Calculated properties

Formula & Space group & Case & Method & Remark & Result \\
\hline
Cu & Fm-3m & Co-H pair (Co on Cu's site and interstitial H), 108-site supercell, 3.99 Å apart, sharing 1 host neighbour, H beside 6 Cu & RPBE on rescaled r²SCAN geometries & not checked against measurements & Eb (positive if bound) 0.018 eV \\
amorphous InGaZnO₄ quenched at 270 K/ps & - & H atom (neighbours Zn at 1.68 Å (which has 3 O), In at 2.10 Å (5 O); nearest O at 2.57 and 2.72 Å; H at 1.61 Å) at two interstitial H from a split H2 (charge 0; as one H on metal and a hydroxyl; the metals nearest to either H are Zn at 1.7 Å, In at 2.1 Å, Zn at 2.5 Å, Zn at 2.5 Å and In at 2.7 Å) & DFT-r2SCAN & such values missed their lab check, which had only other elements; a learned potential made the glass & ²H quadrupole coupling constant C_Q 0.049 MHz; ηQ 0.40 \\
ordered In₀.₅Al₀.₅P & P4̄m2, No. 115 & Na-on-In substitution (NaIn) & DD-RSH-CAM & - & full width at half maximum of the emission band at 300 K for electron capture at charge -1 0.26 eV \\
ordered InAs₀.₂₅P₀.₇₅ & P4̄3m, No. 215 & interstitial Pt (Ptᵢ), atomically ordered alloy, each species in equilibrium with its pure elemental phase & DFT-HSE06 & a lower state may be missing; a hybrid suits this metal reservoir poorly; not checked against measurements & defect formation energy E^f for a mid-gap Fermi level 1.14 eV; favoured charge state with the Fermi energy at the middle of the band gap 0.00 e; formation energy (charge +1, Fermi level at VBM) 0.79 eV; formation energy (charge 0, Fermi level at VBM) 1.14 eV \\
SiH₂I₂* → SiH₂I* + I* on Ni/Si-terminated NiSi(111) with 1.9 acac per nm² & - & 1.54 nm² cell, acac: acetylacetonate & harmonic transition-state theory on RPBE//rev-vdW-DF2 & no saddle was found on the path; the reactant is unbound in this method, so this means little & 200 °C forward rate constant, log10(k/s⁻¹) 10.2; 300 °C forward rate constant, log10(k/s⁻¹) 10.8; 400 °C forward rate constant, log10(k/s⁻¹) 11.2 \\
O vacancy near the interface of monoclinic HfO₂ with its (001) face on amorphous SiO₂ & - & 6.0 Å into the amorphous SiO2 from interface 1, total charge 0, reaction: Si-Si + HCl → Si-Cl + H-Si & DFT-HSE06 & one path at one site in one model; not checked against measurements & transition-state energy relative to the isolated neutral site and gas-phase HCl 1.84 eV; ΔEFS vs. neutral site + HCl(g) -0.11 eV \\
clean (0001)-oriented α-Al₂O₃ slab & - & ligand transfer O* + SO2Cl2 → O-SO2Cl* + Cl*, which hands Cl to a top Al atom (originally bonded to 3 O), 1.37 nm² slab cell & rev-vdW-DF2//r²SCAN+rVV10 & not checked against measurements; includes a rearrangement of the surface & product energy with respect to the separated reactants -2.44 eV \\
a-InGaZnO (In:Ga:Zn = 10:1:1) & - & In atom (bonded to 5 O; 2.96 Å from the defect) at interstitial H (charge +1; as a hydroxyl; nearest metals Zn at 2.5 Å, In at 2.8 Å, In at 2.9 Å, In at 3.0 Å and In at 3.0 Å) & HSE06 on r²SCAN geometries & such values missed their lab check, which had only other elements; a learned potential made the glass; the structure isn't a minimum in HSE06; includes a lasting rearrangement of the glass & ¹¹⁵In quadrupolar coupling constant C_Q -208 MHz \\
TiSi₂ & Cmcm, No. 63 & Ir-on-Ti substitution (IrTi), Δμi ≤ 0 and vacancy E_f ≥ 0 as the only bounds on the rich limits, no limits from other compounds & RPBE on r²SCAN geometries & not checked against measurements & heat of solution of bulk iridium at the Ti-rich limit 2.01 eV; heat of solution of bulk iridium at the Si-rich limit 0.63 eV \\
bare rutile TiO2(110) & - & ordered monolayer of the carboxylic acid C13H23F3O2 (R-COOH → RCOO* + H*, R = 12,12,12-trifluorododecyl, H* on a surface anion), 3.92 molecules per nm², 3 per cell & rev-vdW-DF2 & sensitive to the slab's thickness; not every molecule is bonded to the surface; protons moved, so the layer isn't quite the equation's product & tail gauche bond count 0 per cell; avg. no. of bonds to substrate 1.33 per molecule; mean bond length between adsorbate O and surface Ti 2.07 Å \\
OH-terminated α-cristobalite SiO₂(101) with 4.9 single Si-OH groups per nm² & - & band of the C-C stretch of CH bonded to two C and Ru (mixed with the bend of CH bonded to two C and Ru; the higher in wavenumber of 2 such; 2 modes per cell) at the reacting site before the step O-Ru(C5H5)* + HCOOH → O-Ru(O2CH)* + CpH (earlier: RuCp2 binds at O-H and loses Cp as CpH), 1.6 nm² per periodic cell & rev-vdW-DF2 & - & average length of the stretching bonds 1.442 Å \\
glassy As₂Se₃ & - & reaction Se-Se + H2 → Se-H + H-Se of one molecule with one Se-Se bond, at one 2.37 Å bond picked for a low product, with the attacked Se bonded to 1 Se and 1 As, and the leaving Se to 1 Se and 1 As at an angle of 97° to the bond & PBE0-D3(BJ) on r²SCAN+rVV10 geometries & barely checked against measurements; a learned potential made the glass; other bonds change too; probably about 0.2 eV too low, to judge by coupled cluster on molecules & transition-state energy relative to the gas-phase molecule and pristine glass 1.94 eV; barrier to reaction from the molecule's energetically most favourable state beside the bond 1.84 eV \\
AlAs & F4̄3m, No. 216 & compressed along the [100] axis, cell otherwise free to relax & DFT-r2SCAN & - & true compressive stress at 0.8% compression 0.64 GPa; true compressive stress at 2% compression 1.56 GPa; true compressive stress at 4% compression 2.95 GPa; true compressive stress at 6% compression 4.17 GPa; true compressive stress at 8% compression 5.24 GPa; true compressive stress at 10% compression 6.17 GPa \\
hydroxylated wurtzite ZnO(0001), with 5.6 bridging OH per nm² & - & Sn atom (in ClHOSn; bonded to O and Cl, and to 2 O of the surface) of the adsorbed product of the step O-SnCl3* + H2O → O-SnCl2(OH)* + HCl (earlier: SnCl4 binds at O-H and loses Cl as HCl), coverage 0.92 per nm² & r²SCAN ΔSCF on r²SCAN+rVV10 geometries & not checked against measurements; the slab has an unscreened polarization field; the product may have lower forms; less sure, as electrons probably drifted into a level that the hole pulls down & Sn 3d5/2 core-level shift with respect to Sn bound to 4 Cl atoms in gaseous SnCl₄ -4.98 eV; final-state contribution to the Sn 3d5/2 core-level shift relative to Sn bonded to 4 Cl in gas-phase SnCl₄ -1.19 eV \\
OH-terminated m-HfO₂(1̄11) (terminal OH: 2.3 nm⁻², bridging OH: 2.3 nm⁻²) & - & surface O atom (bonded to W of the adsorbate; accepting an H bond from O; 0.7 Å above the adsorbate-free surface's top heavy atom) beside the adsorbed product of the step O-H* + WCl5 → O-WCl4* + HCl, adsorbate coverage of 0.76 per nm² & HSE06 ΔSCF on r²SCAN+rVV10 geometries & its lab check passed, but had no case like this; the product may have lower forms & O 1s BE (vs. E_vac of the adsorbate-free surface, one-point calibration to experiment) 536.26 eV; O 1s relative binding energy (substrate line set to zero) 1.07 eV \\
bare Ru(0001) & - & band of the skeletal bend at C bonded to O and W (mixed with the skeletal bend at C bonded to O, two Ru and W; skeletal bend at W bonded to five C and four Ru; the lower in wavenumber of 2 such; 2 modes per cell) at the reacting site after the step W(CO)6 → W(CO)5* + CO*, 1.0 nm² cell & rev-vdW-DF2 & not checked against measurements; the product may have lower forms & absolute IR intensity A per cell (E-field perpendicular to the surface) 1.9 km/mol \\
H/GaAs(110) with 17.7 H atoms nm⁻² adsorbed on the originally clean surface & - & reaction H(g) → H(surface), 1.35 nm² slab cell & RPBE//r²SCAN+rVV10 & r2SCAN+rVV10 missed its lab check on metals; a rebuilt layer, which a real surface needn't reach & mean reaction energy between zero coverage and this coverage -2.08 eV \\
GaSe multilayer of 4 layers with stacking sequence AbbA, CaaC, AbbA, BaaB & - & bottom-up stacking notation, uppercase anions & r²SCAN+rVV10 & not checked against measurements & fraction of the CBM state localized on layer 1 from the bottom 19 %; fraction of the CBM state localized on layer 2 from the bottom 32 %; fraction of the CBM state localized on layer 3 from the bottom 31 %; fraction of the CBM state localized on layer 4 from the bottom 18 % \\
wurtzite AlN & P6₃mc, No. 186 & pair made of a Sc-on-Al substitution and a Si-on-Al substitution (ScAl–SiAl), charge 0, spin 1/2, about C1 symmetry, nucleus: Al with 4 N at 1.87 to 1.94 Å, 2.97 Å from the atom with the most spin & DD-PBE0 on HSE06 geometries & the isotropic part lacks core polarization & isotropic component of the aluminum-27 hyperfine interaction 0.76 MHz; ²⁷Al anisotropic hyperfine constant b (A∥ = a + 2b) 6.56 MHz \\
GaAs (space group F-43m) doped with Sc to 1.4×10²¹ cm⁻³ (6.25% substitution of Ga) & - & non-SOC calculation, ordered array of neutral impurities, host at its undoped r2SCAN lattice constants & LAK on r²SCAN geometries & not checked against measurements & number of free carriers per dopant atom in the host bands 0.00 \\
glassy La₂Hf₂O₇ & - & reaction Hf-O + H2 → Hf-H + H-O of one molecule with one Hf-O bond, at one 2.15 Å bond picked for a low transition state and for a low product, with the attacked Hf bonded to 6 O, and the leaving O to 2 Hf and 2 La at angles of 90°, 123° and 126° to the bond & transition-state theory on r²SCAN+rVV10 & not checked against measurements; a learned potential made the glass; other bonds change too; the search is unsure in glasses with a metal; no tunnelling or back reaction & log₁₀ of the elementary-step rate constant in s⁻¹ once the molecule has reached the bond, at 400 °C 12.4; log₁₀ of the elementary-step rate constant in s⁻¹ once the molecule has reached the bond, at 900 °C 12.6 \\
beta-Si₃N₄ & P6₃/m, No. 176 & pair made of a P-on-Si substitution and a P-on-Si substitution (PSi–PSi), total magnetic moment 1 μB for q = -1 and 0 μB for q = -2 & HISS & it has rearranged away from the named sites; one charge is never the lowest (negative U); such values missed their lab check & Eem^vert (e⁻ capture, initial q = -1) 0.41 eV; vertical absorption energy for exciting an electron from the defect at charge -2 to the conduction band 3.18 eV; vertical transition energy for radiative hole capture, initial charge state -2 3.44 eV; vertical excitation energy from the VBM to the defect level, initial charge state -1 6.22 eV \\
tetragonal BaTiO3 & P4mm & C on O's site, on the 2c site with 2 Ti neighbours at a mean 1.99 Å & DFT-HSE06 & the perfect host is probably unstable at 0 K; a further charge may be stable & upper limit of the stable charge-state range 6 e \\
a regular Si-Si bond with added F near the interface of SiO2 on Si0.5Ge0.5(001) strained to Si & - & 1.6 Å into the Si0.5Ge0.5 from interface 1 & DFT-r2SCAN & one site in one model; not checked against measurements & binding energy of F relative to a free F atom (positive if bound), charge state +1 before and after binding 5.57 eV; F binding energy Eb (free-atom reference, EF at the Si₀.₅Ge₀.₅ VBM, positive = bound) 4.01 eV \\
isolated Al adatom on Re(0001) at an A step (square microfacet) & - & - & transition-state theory on r²SCAN+rVV10 & this method missed its lab check on barriers; only a scale, as the barrier is under 3 kT & rate constant k(400 °C) per path for terrace hops 3e+11 s⁻¹ \\
aqueous cleavage of the Si-O bond of Si(OH)3-OH by OH⁻ with N(CH3)4⁺ & - & microsolvated by 3 additional H2O, c(preassociated etchant) = 1 mol/L, associative path & r²SCAN-D4/SMD//B3LYP-D4 & this method missed its lab check & Gibbs free energy of the reactant complex relative to the separated reactants at 25 °C -21.9 kJ mol⁻¹; free energy of the Si–O bond-forming transition state TS1 relative to the isolated reactants at 25 °C 27.2 kJ mol⁻¹; Gibbs free energy of the intermediate (adduct) relative to the separated reactants at 25 °C 7.0 kJ mol⁻¹; free energy of the second transition state (Si–O bond breaking) relative to the isolated reactants at 25 °C 29.3 kJ mol⁻¹; ΔGPC relative to isolated reactants (T = 25 °C) -23.4 kJ mol⁻¹ \\
bare Ir(111) & - & band of the symmetric C-H stretch of CH3 bonded to C (one mode per cell) at the reacting site before the step Et* + H* → C2H6 (earlier: C2H6 dissociates at a bond to H), 1.0 nm² cell & DFT-PBEsol & - & average length of the stretching bonds 1.112 Å \\
F-terminated m-ZrO₂(1̄11) (18.0 F nm⁻²) & - & ligand transfer F* + Al(C2H5)3 → C2H5* + AlF(C2H5)2, which hands C2H5 to a top Zr atom (originally bonded to 5 F and 3 O), 1.33 nm² slab cell & HSE06-D3(BJ)//r²SCAN+rVV10 & r2SCAN+rVV10 missed its lab check on barriers; a higher saddle may lie on the way; a lower path may exist; the starting site has a lower form; the surface is metastable, as it has a lower form & energy barrier from the adsorbed state 0.39 eV; transition state energy with respect to the separated reactants -0.67 eV; Ea,rev (from the adsorbed products) 0.92 eV \\
isolated Ge adatom on W(100) & - & - & transition-state theory on RPBE with r²SCAN+rVV10's prefactor & the same calculation in r2SCAN+rVV10 missed its lab check on barriers & k_hop per path along the easiest direction (T = 25 °C) 4.1e-13 s⁻¹; k_hop per path along the easiest direction (T = 100 °C) 4.6e-08 s⁻¹; k_hop per path along the easiest direction (T = 250 °C) 0.027 s⁻¹; k_hop per path along the easiest direction (T = 400 °C) 42 s⁻¹ \\
RuO₂ & P4₂/mnm, No. 136 & rutile structure, shear on the (010) plane in the [001] direction, remaining stresses relaxed to zero & DFT-PBEsol & - & Cauchy shear stress τ under 1.4% shear deformation 1.61 GPa; Cauchy shear stress τ under 3.5% shear deformation 4.05 GPa; Cauchy shear stress τ under 7% shear deformation 8.08 GPa; Cauchy shear stress τ under 10.5% shear deformation 12.1 GPa; Cauchy shear stress τ under 14% shear deformation 16.0 GPa; Cauchy shear stress τ under 17.5% shear deformation 19.9 GPa \\
a-InGaZnO (In:Ga:Zn = 5:1:6) & - & Zn atom (with a share of the trapped electrons; neighbours O at 2.05, 2.13 and 2.17 Å; nearest metal Zn at 2.60 Å; 1.56 Å from the defect) at an O vacancy (charge 0; the missing O was bonded to 4 Zn; nearest metals Zn at 1.5 Å, Zn at 1.6 Å, Zn at 1.7 Å, Zn at 2.9 Å and Zn at 3.2 Å) & LAK ΔSCF on r²SCAN geometries & not checked against measurements; a learned potential made the glass & Zn 2p BE shift vs. mean Zn BE of the defect-free film 0.25 eV \\
polar orthorhombic (Pca21) Hf0.5Zr0.5O2 with La on 6.25% of the cation sites and Ta on 6.25% of the cation sites & - & clamped to the polar phase's (001) plane at 0% biaxial strain, in its own lowest orientation, one quasi-random Hf14Zr14La2Ta2O64 cell & DFT-r2SCAN & not checked against measurements & short lattice constant of the pseudocubic cell 5.089 Å; length of the middle pseudocubic axis 5.114 Å; long-axis lattice parameter of the pseudocubic cell 5.291 Å \\